DFT-HSE06 predicts that a neutral V-on-Hf antisite (site 3 of 4) in VHf4TaC6 (P1) (36-atom cell) has a near-Fermi-level density of states (DOS, window half-width ≈ 0.4 eV) of 0.246 states/eV per atom.

HSE12+SOC predicts that ordered Ba0.5Ca1.5Ge(110) (Pmc21) (4.3 Å thick) has a calculated bandgap energy of 0.24 eV.

vdW-DF2 predicts that Hf10ZrTiSn4Ge2 (Imm2) has a cell volume per atom of 22.4 Å³/atom.

PBEsol+DMFT predicts that Co substituting for Ni (next to 6 Pt and 3 Y) in YPtNi (P31m) (1 in 9) has a largest paramagnetic-state d-shell local moment at long times of 0.640 μ_B and a largest instantaneous d-shell magnetic moment of 1.524 μ_B.

DFT-r2SCAN gives Rb2TeO2F4 (I4/m) a calculated largest energy gap near the Fermi level of 4.098 eV and a calculated energy separation between the highest filled and lowest empty states of 4.098 eV.

DFT-HSE06 predicts that the point defect Ti_Sc in Fr2RbScF6 (francium rubidium scandium fluoride) (Fm-3m) (substitution level 1/4) has a calculated largest energy gap near the Fermi level of 5.068 eV, a calculated energy separation between the highest filled and lowest empty states of 3.282 eV, a total magnetic moment per cell of 1 μ_B and a largest on-site spin moment of 0.907 μ_B.

HISS predicts that the (11-20) surface plane of HfZr2TiN4 (hafnium zirconium titanium nitride) (P-6m2) (7.7 Å thick) has a work function Φ of 3.86 eV.

DFT-PBEsol predicts that CsKNa2Te2 (cesium potassium sodium telluride) (P-3m1) has a hole effective mass (harmonic mean over directions) of 0.605 m0, a Hill shear modulus of 10.69 GPa, a Hill-averaged Young's modulus of 26.14 GPa, an elastic stiffness constant C11 of 36.99 GPa and an elastic stiffness constant C12 of 10.94 GPa.

DFT-HSE06 gives Ti6NO2(11-20) (P-31m) (7.7 Å thick) a work function Φ of 3.60 eV.

DFT-HSE06 gives Ga5N2P2As(100) (Imm2) (3.6 Å thick) a calculated bandgap energy of 1.31 eV.

DFT-HSE06 predicts that intermetallic Zr2Co2Sn (Cmmm) (remark: doubtful: it includes the strain energy of another functional's geometry) has an E_f of -0.23 eV per atom.

rVV10 predicts that the (0001) surface plane of MgNiO3 (magnesium nickel oxide) (R-3) (13.5 Å thick) has an E_vac − E_CBM of 5.70 eV.

DFT-HSE06 predicts that the point defect As_Se in ordered WSe0.5Te1.5 (P-3m1) (substitution level 1/8) (remark: doubtful) has a total magnetic moment per cell of 0.500 μ_B and a largest on-site spin moment of 0.101 μ_B.

DFT-PBEsol gives the neutral point defect v_Al (site 4 of 4) in Sc2GaAl5N8 (scandium gallium aluminum nitride) (Cm) (calculated in a cell of 64 atoms) a total magnetic moment per cell of 3 μ_B and a largest on-site spin moment of 0.541 μ_B.

DFT-r2SCAN predicts that intermetallic MoRh4Pt4(100) (I4/mmm) (8.2 Å thick) has a surface energy σ of 2.54 J/m^2.

DFT-PBEsol gives the point defect Cu_Hf in Hf2Si (hafnium silicide) (I4/mcm) (substitution level 1/16) a near-Fermi-level density of states (DOS, window half-width ≈ 0.4 eV) of 0.594 states/eV per atom.